{"compound": "CoCp(CO)2 adsorbed on fluorinated β-Ga2O3(010), with 2.9 terminal F and 8.7 bridging F per nm²", "system": "coverage 0.73 per nm², intact", "method": "rev-vdW-DF2//r²SCAN+rVV10", "remark": "not checked against measurements; the surface is metastable, as it has a lower form; a bond of the surface opens", "adsorption energy, defined as E(adsorbate/surface) − E(surface) − E(free adsorbate) [eV]": -1.59}
{"compound": "the gas-phase dissociative electron attachment e⁻ + InI → In⁻ + I", "method": "B2GP-PLYP-D3(BJ)//ωB97X-D3(BJ)", "remark": "not checked against measurements; an atom's spin-orbit lowering may be too small", "thermodynamic energy threshold E_thr at 0 K [eV]": 3.08}
{"compound": "reaction MoOCl4(g) + 5 SiH3Cl(g) → MoSi2(s) + 2 SiCl2(g) + SiO(g) + 5 H2(g) + 5 HCl(g)", "method": "ωB97M(2) with measured sublimation enthalpies and rev-vdW-DF2's formation energy of the solid", "remark": "the same calculation in ωB97M-V missed its lab check", "ΔHr at 298 K [eV]": 2.68}
{"compound": "gaseous Ru(OMe)3", "system": "name: trimethoxoruthenium", "method": "B2GP-PLYP-D3(BJ)//ωB97X-D3(BJ)", "remark": "not checked against measurements; a ground state's spin is unsure", "AEA [eV]": 1.13, "vertical detachment energy (VDE) of the anion [eV]": 1.74}
{"compound": "aqueous cleavage of the Si-O bond of Si(OH)3-OPO(OH)2 (a cluster model of phosphosilicate glass) by HF with H3O⁺", "system": "3 further explicit waters, etchant at 1 mol/L, its parts already together, associative path", "method": "B3LYP-D4/C-PCM", "remark": "this method missed its lab check", "G(top) − G(bottom) at 25 °C for the two points that set the ωB97M-V barrier [kJ mol⁻¹]": 23.1}
{"compound": "amorphous InGaZnO4 of low density (4.75 g/cm³)", "system": "O atom (bonded to 2 In and 2 Zn; 3.26 Å from the defect) at interstitial H (charge +1; as a hydroxyl; nearest metals Zn at 2.5 Å, In at 2.6 Å, Zn at 2.6 Å, In at 2.8 Å and In at 3.0 Å)", "method": "DFT (r2SCAN)", "remark": "not checked against measurements; a learned potential made the glass; without the cell's charged background, about 0.2 eV higher per unit of positive charge; with the core hole its sign may differ", "initial-state oxygen 1s core-electron binding energy minus its mean value in the film without defects [eV]": 0.37, "initial-state O 1s core-level binding energy shift relative to the same atom in the defect-free structure [eV]": 0.27}
{"compound": "B2H6 adsorbed on Ru(0001), with a full layer of H in fcc hollows", "system": "coverage 0.99 per nm², intact", "method": "r²SCAN+rVV10", "Bader net charge on the adsorbed molecule or its fragments [e]": -0.02, "work function change upon adsorption [eV]": -0.01}
{"compound": "an isolated pair of neutral In and Hf atoms", "system": "lowest electronic state found, head-on collision, by centre-of-mass energy", "method": "scalar-relativistic PBE0", "remark": "not checked against measurements", "distance of closest approach at 300 eV [Å]": 0.970, "distance of closest approach at 1000 eV [Å]": 0.731, "distance of closest approach at 3000 eV [Å]": 0.538}